thermal ALD of Mo on Mo(110) from Mo(C6H6)(CO)3, then CH3CH2OH (doses: 10 Pa for 2 s then 100 Pa for 10 s, with 5 s purges) was studied in a mean-field microkinetic model on RPBE//rev-vdW-DF2 (worse than guessing on published processes) (remark: this model missed its lab check; the model has no sink for the precursor's carbon, so any that stays limits growth; self-limited growth, with solid C favoured; the precursor alone deposits more if its residues can form a compound; not yet steady; growth that counts as self-limited may still rise with the dose), where its net growth per cycle of molybdenum at a deposition temperature of 200 °C equals 4.2 atoms/nm².